Simulation summary

* a-InZnO (In:Zn = 2:1), In atom (bonded to 5 O; to 6 O without the defect; 2.42 Å from the defect) at an O vacancy holding two H (charge +2; as one H on metal and a hydroxyl; the missing O was bonded to 4 In; nearest metals In at 1.9 Å, In at 2.4 Å, In at 2.5 Å, In at 2.9 Å and Zn at 3.5 Å): HSE06 on r2SCAN geometries (remark: such values missed their lab check, which had only other elements; a learned potential made the glass) C_Q (e²qQ/h) of ¹¹⁵In 178 MHz
* amorphous InGaZnO4, In atom (bonded to 6 O; 2.66 Å from the defect) at interstitial H (charge +1; as a hydroxyl; nearest metals Zn at 2.6 Å, In at 2.6 Å, Ga at 2.6 Å, In at 2.7 Å and Zn at 2.8 Å): r2SCAN meta-GGA (remark: such values missed their lab check, which had only other elements; a learned potential made the glass; includes a lasting rearrangement of the glass; the sign means little, as η is near 1) C_Q (e²qQ/h) of ¹¹⁵In -120 MHz, quadrupole asymmetry parameter η 0.97
* amorphous indium gallium zinc oxide with an atomic ratio of In:Ga:Zn = 4:1:1, In atom (bonded to 6 O; 2.87 Å from the defect) at interstitial H (charge +1; as a hydroxyl; nearest metals In at 2.7 Å, Zn at 2.7 Å, Zn at 2.8 Å, In at 2.8 Å and In at 2.9 Å): LAK on r2SCAN geometries (remark: such values missed their lab check, which had only other elements; a learned potential made the glass) C_Q (e²qQ/h) of ¹¹⁵In 262 MHz
* a-InGaO (In:Ga = 2:1), In atom (bonded to 6 O; 3.86 Å from the defect) at an O vacancy holding one H (charge +1; as H on metal; the missing O was bonded to 1 In and 2 Ga; nearest metals Ga at 1.9 Å, Ga at 2.5 Å, In at 2.6 Å, In at 2.9 Å and Ga at 3.6 Å): r2SCAN meta-GGA (remark: such values missed their lab check, which had only other elements; a learned potential made the glass; the sign means little, as η is near 1) C_Q (e²qQ/h) of ¹¹⁵In 170 MHz, quadrupole asymmetry parameter η 0.99
* amorphous In-Ga oxide (In:Ga = 1:5), In atom (bonded to 5 O; 3.42 Å from the defect) at an O vacancy (charge +2; the missing O was bonded to 3 Ga; nearest metals Ga at 2.2 Å, Ga at 2.3 Å, Ga at 2.3 Å, Ga at 3.4 Å and In at 3.4 Å): LAK on r2SCAN geometries (remark: such values missed their lab check, which had only other elements; a learned potential made the glass; the sign means little, as η is near 1) C_Q (e²qQ/h) of ¹¹⁵In 244 MHz
* a-InGaO (In:Ga = 3:1), In atom (bonded to 5 O at 2.07 to 2.26 Å) (the lower in coupling of 2 such), defect-free, quenched sample 8: r2SCAN meta-GGA (remark: such values missed their lab check, which had only other elements; a learned potential made the glass) C_Q (e²qQ/h) of ¹¹⁵In -200 MHz, quadrupole asymmetry parameter η 0.80
* a-InZnO (In:Zn = 5:1), In atom (bonded to 5 O; to 6 O without the defect; 2.26 Å from the defect) at an O vacancy (charge +2; the missing O was bonded to 3 In and 1 Zn; nearest metals Zn at 1.3 Å, In at 2.3 Å, In at 2.4 Å, In at 2.9 Å and Zn at 3.2 Å): r2SCAN meta-GGA (remark: such values missed their lab check, which had only other elements; a learned potential made the glass; includes a lasting rearrangement of the glass) C_Q (e²qQ/h) of ¹¹⁵In 193 MHz, quadrupole asymmetry parameter η 0.29
* amorphous indium gallium zinc oxide with an atomic ratio of In:Ga:Zn = 3:2:1, In atom (bonded to 6 O; 3.47 Å from the defect) at interstitial H (charge -1; as H on metal; nearest metals In at 1.8 Å, Ga at 2.4 Å, Ga at 2.9 Å, In at 2.9 Å and Zn at 3.0 Å): HSE06 on r2SCAN geometries (remark: such values missed their lab check, which had only other elements; a learned potential made the glass; usually not the lowest form at this charge) C_Q (e²qQ/h) of ¹¹⁵In -171 MHz
* amorphous In-Ga-Zn oxide (In:Ga:Zn = 3:1:1), In atom (bonded to 5 O; to 6 O without the defect; 2.33 Å from the defect) at an O vacancy holding one H (charge -1; as H on metal; the missing O was bonded to 3 In and 1 Ga; nearest metals Ga at 1.6 Å, In at 1.8 Å, In at 2.3 Å, In at 2.7 Å and In at 3.4 Å): HSE06 on r2SCAN geometries (remark: such values missed their lab check, which had only other elements; a learned potential made the glass; metals trap two of the electrons, and in HSE06 such forms are almost never as stable as charge +1) C_Q (e²qQ/h) of ¹¹⁵In -137 MHz
* amorphous In2O3, In atom (bonded to 5 O at 2.05 to 2.32 Å), defect-free, quenched sample 6: r2SCAN meta-GGA (remark: such values missed their lab check, which had only other elements; a learned potential made the glass) C_Q (e²qQ/h) of ¹¹⁵In -189 MHz, quadrupole asymmetry parameter η 0.30
* amorphous In-Ga-Zn oxide (In:Ga:Zn = 1:4:1), In atom (bonded to 6 O; 3.41 Å from the defect) at an O vacancy holding two H (charge +2; as one H on metal and a hydroxyl; the missing O was bonded to 2 Ga and 1 Zn; nearest metals Ga at 1.9 Å, Ga at 2.2 Å, Zn at 2.6 Å, Ga at 3.0 Å and Ga at 3.6 Å): LAK on r2SCAN geometries (remark: such values missed their lab check, which had only other elements; a learned potential made the glass) C_Q (e²qQ/h) of ¹¹⁵In 201 MHz
* amorphous indium gallium zinc oxide with an atomic ratio of In:Ga:Zn = 5:1:6, In atom (bonded to 5 O at 2.10 to 2.35 Å), defect-free, quenched sample 7: r2SCAN meta-GGA (remark: such values missed their lab check, which had only other elements; a learned potential made the glass) C_Q (e²qQ/h) of ¹¹⁵In -218 MHz, quadrupole asymmetry parameter η 0.84
* amorphous indium gallium zinc oxide with an atomic ratio of In:Ga:Zn = 2:3:1, In atom (bonded to 5 O; to 6 O without the defect; 2.25 Å from the defect) at an O vacancy with one H 2.9 Å away (charge -1; as H on metal; the missing O was bonded to 1 In and 2 Ga; the metals nearest to the vacant site are Ga at 1.4 Å, Ga at 1.6 Å, In at 2.2 Å, Ga at 2.8 Å and Ga at 3.5 Å): r2SCAN meta-GGA (remark: such values missed their lab check, which had only other elements; a learned potential made the glass; metals trap two of the electrons, and in HSE06 such forms are almost never as stable as charge +1) C_Q (e²qQ/h) of ¹¹⁵In 309 MHz, quadrupole asymmetry parameter η 0.68
* amorphous indium gallium zinc oxide with an atomic ratio of In:Ga:Zn = 10:1:1, In atom (bonded to 6 O; 3.85 Å from the defect) at an O vacancy (charge +2; the missing O was bonded to 4 In; nearest metals In at 2.0 Å, In at 2.2 Å, In at 2.3 Å, In at 2.3 Å and Ga at 3.4 Å): HSE06 on r2SCAN geometries (remark: such values missed their lab check, which had only other elements; a learned potential made the glass) C_Q (e²qQ/h) of ¹¹⁵In -207 MHz
* amorphous In-Ga-Zn oxide (In:Ga:Zn = 5:1:3), In atom (bonded to 5 O; 3.33 Å from the defect) at an O vacancy holding one H (charge +1; as H on metal; the missing O was bonded to 2 In and 2 Zn; nearest metals In at 1.9 Å, Zn at 2.0 Å, Zn at 2.4 Å, In at 2.6 Å and Ga at 3.5 Å): LAK on r2SCAN geometries (remark: such values missed their lab check, which had only other elements; a learned potential made the glass) C_Q (e²qQ/h) of ¹¹⁵In -165 MHz
* amorphous In-Ga-Zn oxide (In:Ga:Zn = 1:2:1), In atom (bonded to 6 O at 2.04 to 2.37 Å), defect-free, quenched sample 8: r2SCAN meta-GGA (remark: such values missed their lab check, which had only other elements; a learned potential made the glass) C_Q (e²qQ/h) of ¹¹⁵In -353 MHz, quadrupole asymmetry parameter η 0.70